Simulation summary

PdSnY2 in No. 38 / DFT-r2SCAN / DOS within ~0.2 eV of E_F 0.520 states/eV per atom / Fermi-surface average of v_F 3.620 10⁵ m/s / direction-averaged Drude plasma frequency 2.841 eV / bulk resistivity × MFP, directional mean 26.45 10⁻¹⁶ Ω m²
Mo2NbSe2Te4 in No. 156, at p = 1.5 GPa / OFR2 / DOS within ~0.2 eV of E_F 0.489 states/eV per atom
L10 IrTa, +1% [100] uniaxial strain / mBEEF / DOS within ~0.2 eV of E_F 0.686 states/eV per atom / Fermi-surface average of v_F 6.715 10⁵ m/s / strain energy 1.699 meV atom⁻¹ / uniaxial stress (+ tensile, − compressive) 3.720 GPa
TiNbRu6 in P4/mmm / r2SCAN+SOC / DOS within ~0.2 eV of E_F 1.141 states/eV per atom
ordered Ti0.5Zr0.5Zn in No. 225, cell parameters taken from HfZrZn2 / revTPSS / DOS within ~0.2 eV of E_F 0.381 states/eV per atom
Nb8Tl in No. 69 / DFT-HSE06 / DOS within ~0.2 eV of E_F 0.719 states/eV per atom
TiW3 in No. 225 / r2SCAN-L / DOS within ~0.2 eV of E_F 0.833 states/eV per atom / Fermi-surface average of v_F 5.491 10⁵ m/s
CuNi2PdSc4 in No. 166, under biaxial strain of +0.5% in the (10-10) plane / r2SCAN+rVV10 / DOS within ~0.2 eV of E_F 0.613 states/eV per atom / strain energy 0.506 meV atom⁻¹ / mean in-plane stress (negative in compression) 0.919 GPa
CaCuMgSi2 in No. 119, cell parameters taken from CaAgMgSi2 / DFT-r2SCAN / DOS within ~0.2 eV of E_F 0.199 states/eV per atom
Al2Ga2N3Sb in No. 35 / vdW-DF-cx / DOS within ~0.2 eV of E_F 0.308 states/eV per atom
AgCaSi2Zn in No. 119 / PBEsol+SOC / DOS within ~0.2 eV of E_F 0.206 states/eV per atom
AsLaNPt in No. 129 / optB86b-vdW / DOS within ~0.2 eV of E_F 0.496 states/eV per atom